First-principles data

Q: What does PET-MAD-S 1.6 (machine-learned potential) give for SrMg2InGa (space group Fmm2)?
A: The highest Gamma-point phonon wavenumber of the calculated cell is 242.3 1/cm.

Q: What does PET-OMat-S (machine-learned potential) give for ordered PtAl<sub>0.25</sub>Ga<sub>0.75</sub> (space group Im-3m, no. 229)?
A: The highest Gamma-point phonon wavenumber of the calculated cell is 218.5 1/cm.

Task: estimate the GGA-PBEsol result for Be<sub>4</sub>ZnCd<sub>3</sub>Se<sub>8</sub> (space group P1, no. 1).
Answer: highest Gamma-point phonon wavenumber of the calculated cell 514.3 1/cm, mixing enthalpy with respect to Pna21 BeZnSe<sub>2</sub> and Pna21 BeCdSe<sub>2</sub> 5.171 meV per atom and hole conductivity effective mass (directional harmonic mean) 0.359 m_0

Q: What does HSE give for Sc<sub>2</sub>InAl<sub>2</sub>GaN<sub>6</sub> (space group Pm, no. 6)?
A: The highest Gamma-point phonon wavenumber of the calculated cell is 727.8 1/cm and the mixing enthalpy with respect to Pm Sc<sub>2</sub>InGa<sub>3</sub>N<sub>6</sub> and Pm Sc<sub>2</sub>InAl<sub>3</sub>N<sub>6</sub> is 10.27 meV per atom.

Task: estimate the GGA-PBEsol result for chalcopyrite BeGeAs<sub>2</sub>.
Answer: highest Gamma-point phonon wavenumber of the calculated cell 549.7 1/cm

Task: estimate the GGA-PBEsol result for ordered Ta<sub>0.5</sub>Nb<sub>0.5</sub>P<sub>2</sub> (space group P1, no. 1).
Answer: highest Gamma-point phonon wavenumber of the calculated cell 444.0 1/cm

Task: estimate the PET-MAD-S 1.6 (machine-learned potential) result for Ti<sub>3</sub>NbPd<sub>8</sub> (space group Immm, no. 71).
Answer: highest Gamma-point phonon wavenumber of the calculated cell 262.8 1/cm

Q: What does GGA-PBEsol give for copper zinc silicon selenide (Cu<sub>2</sub>ZnSiSe<sub>4</sub>) (space group Pmn2<sub>1</sub>, no. 31)?
A: The highest Gamma-point phonon wavenumber of the calculated cell is 407.4 1/cm.